With PET-OMat-S (machine-learned potential), we obtain for InPd2CoSb (P-6m2, no. 187) a formation enthalpy of -0.27 eV per atom.
Calculations on AlAgPd2 (P4/mmm, no. 123) with HSE06 hybrid DFT yield a formation enthalpy of -0.75 eV per atom.
With OFR2, we obtain for Sc2NAs (R-3m, no. 166) (remark: doubtful: it includes the strain energy of another functional's geometry) a formation enthalpy of -1.61 eV per atom.
Calculations on SnPt2GeO2 (Pc, no. 7) (superlattice, 2/2 stacking) with r2SCAN meta-GGA yield a formation enthalpy of -0.82 eV per atom.
Calculations on UAsSe (P4/nmm) with DFT (PBEsol) yield a formation enthalpy of -0.91 eV per atom.
Calculations on VNbZr2C2N2 (Pmm2, no. 25) (superlattice, 1/1 stacking) with DFT (PBEsol) yield a formation enthalpy of -1.06 eV per atom.
Calculations on Ru4Cu (C2/m, no. 12) with DFT (PBEsol) yield a formation enthalpy of 0.20 eV per atom.
Calculations on GaAlCoIr2FeMn2 (P-4m2, no. 115) (superlattice, 2/2 stacking) with DFT (PBEsol) yield a formation enthalpy of -0.32 eV per atom.
With HSE06 hybrid DFT, we obtain for LaTaO4 (lanthanum tantalate) (P2/c, no. 13) a formation enthalpy of -3.41 eV per atom.
With optB86b-vdW, we obtain for ZrHfTeSe (Pm, no. 6) (superlattice, 1/1 stacking) (remark: doubtful: it includes the strain energy of another functional's geometry) a formation enthalpy of -0.97 eV per atom.
With r2SCAN meta-GGA, we obtain for AuCdTi4 (Pmmn, no. 59) (superlattice, 2/2 stacking) a formation enthalpy of -0.21 eV per atom.
Calculations on Y2PdAg (Fm-3m) with DFT (PBEsol) yield a formation enthalpy of -0.59 eV per atom.
With AM05, we obtain for MgAuB4 (P6/mmm) (1 + 1 superlattice) a formation enthalpy of 0.25 eV per atom.
Calculations on alpha-Pd3Nb with BEEF-vdW (remark: doubtful: it includes the strain energy of another functional's geometry) yield a formation enthalpy of -0.37 eV per atom.
With BEEF-vdW, we obtain for InScTeSe (Pm, no. 6) (superlattice, 2/2 stacking) (remark: doubtful: it includes the strain energy of another functional's geometry) a formation enthalpy of -1.00 eV per atom.
With HSE06 hybrid DFT, we obtain for In4AgNi (P4/nbm, no. 125) (superlattice, 1/1 stacking) (remark: doubtful: it includes the strain energy of another functional's geometry) a formation enthalpy of -0.10 eV per atom.
Calculations on Nb3Ti2Mo2 (R-3m) with PET-OMat-S (machine-learned potential) yield a formation enthalpy of -0.05 eV per atom.
Calculations on a sheet of SnAsSe3 with HSE06+D3(BJ) (remark: doubtful: it includes the strain energy of another functional's geometry) yield a formation enthalpy of -0.13 eV per atom.
Calculations on V4TaZr (F-43m, no. 216) (superlattice, 1/1 stacking) with DFT-LDA yield a formation enthalpy of -0.01 eV per atom.
Calculations on Sr2Mg2BiSb (P4/nmm) (2 + 2 superlattice) with PET-OMat-S (machine-learned potential) yield a formation enthalpy of -0.65 eV per atom.
With DFT (PBEsol), we obtain for Au3CuIn (P3m1) a formation enthalpy of 0.01 eV per atom.
With WC, we obtain for InPtCoMg (P4/mmm, no. 123) (superlattice, 1/1 stacking) (remark: doubtful: it includes the strain energy of another functional's geometry) a formation enthalpy of -0.24 eV per atom.
Calculations on WTaAs2 (P2_1/c, no. 14) (superlattice, 2/2 stacking) with PET-OMat-S (machine-learned potential) yield a formation enthalpy of -0.21 eV per atom.
With r2SCAN meta-GGA, we obtain for MnMoIr6 (P-6m2) (1 + 1 superlattice) a formation enthalpy of -0.29 eV per atom.
Experiment gives Ta2Si (I4/mcm) a formation enthalpy of -125.6 kJ/mol (298 K). Calculations on Ta2Si (ditantalum silicide) (I4/mcm, no. 140) with PET-MAD-S 1.6 (machine-learned potential) yield a formation enthalpy of -0.62 eV per atom.
With r2SCAN meta-GGA, we obtain for Sn2Zn3Co2Mg (P3m1, no. 156) a formation enthalpy of 0.03 eV per atom.
With r2SCAN+rVV10, we obtain for WMoB4 (R3m, no. 160) (superlattice, 1/1 stacking) (remark: doubtful: it includes the strain energy of another functional's geometry) a formation enthalpy of -0.40 eV per atom.
With HSE06 hybrid DFT, we obtain for PbSnW6 (Pm-3, no. 200) (superlattice, 1/1 stacking) a formation enthalpy of 0.62 eV per atom.
Calculations on FrCsPtH2 (P4/mmm) (2 + 2 superlattice) with HSE06 hybrid DFT yield a formation enthalpy of -0.33 eV per atom.
With HSE06 hybrid DFT, we obtain for GaAlCo2Sc (Cmmm, no. 65) (superlattice, 1/1 stacking) (remark: doubtful: it includes the strain energy of another functional's geometry) a formation enthalpy of -0.15 eV per atom.
Calculations on SnZr3 (P6_3/mmc, no. 194) with DFT-LDA (remark: doubtful: it includes the strain energy of another functional's geometry) yield a formation enthalpy of -0.40 eV per atom.
With PET-OMat-S (machine-learned potential), we obtain for RuFeV2Ta4 (P4/mmm, no. 123) (superlattice, 2/2 stacking) a formation enthalpy of -0.21 eV per atom.